DFT results

With HSE, we obtain for the (11-20) surface of Ta2Mo2CN (space group P-3m1) (9.3 Å film) a density of states within about 0.2 eV of the Fermi energy of 0.417 states/eV per atom.
With HSE12s, we obtain for ZrV3C4 (space group R-3m, rhombohedral) a density of states within about 0.2 eV of the Fermi energy of 0.386 states/eV per atom.
Calculations on the (001) surface of V2Mo5 (space group C2/m, monoclinic) (thickness t = 6.8 Å) with GGA-PBEsol yield a density of states within about 0.2 eV of the Fermi energy of 1.034 states/eV per atom.
With r²SCAN, we obtain for the (111) surface of VCo3 (space group Pm-3m) (8.0 Å film) (remark: doubtful) a density of states within about 0.2 eV of the Fermi energy of 0.615 states/eV per atom, a spin polarisation in the vicinity of the Fermi level of -74.57 % and a largest atomic spin magnetic moment of 1.776 Bohr magnetons.
With r²SCAN, we obtain for the (110) surface of Ba2SrMg (space group P4/mmm, tetragonal) (thickness t = 9.2 Å) (remark: doubtful) a density of states within about 0.2 eV of the Fermi energy of 1.444 states/eV per atom.
With r²SCAN, we obtain for Y3NiGa3Sn2 (space group P-62m, hexagonal) a density of states within about 0.2 eV of the Fermi energy of 0.461 states/eV per atom.
With HSE, we obtain for the (10-10) surface of TiPo (space group P63/mmc, hexagonal) (thickness t = 9.7 Å) a density of states within about 0.2 eV of the Fermi energy of 0.506 states/eV per atom.
Calculations on the (001) surface of LuNiAl2 (space group Cmcm) (10.2 Å film) with HSE yield a density of states within about 0.2 eV of the Fermi energy of 0.417 states/eV per atom.
With optPBE-vdW, we obtain for the (010) surface of Pu2Pt (space group Pnma, orthorhombic) (thickness t = 8.2 Å) a density of states within about 0.2 eV of the Fermi energy of 4.544 states/eV per atom, a spin polarisation in the vicinity of the Fermi level of 84.94 % and a largest atomic spin magnetic moment of 5.517 Bohr magnetons.
Calculations on BaRuZnP (space group P4/nmm) with HSE yield a density of states within about 0.2 eV of the Fermi energy of 0.353 states/eV per atom.
With HSE, we obtain for the (100) surface of Ru2CoNiAl4 (space group I4/mmm, tetragonal) (thickness t = 4.2 Å) a density of states within about 0.2 eV of the Fermi energy of 0.544 states/eV per atom.
Calculations on the (110) surface of Ti4AuZn (space group P4/mmm, tetragonal) (thickness t = 6.4 Å) with GGA-PBEsol yield a density of states within about 0.2 eV of the Fermi energy of 1.711 states/eV per atom.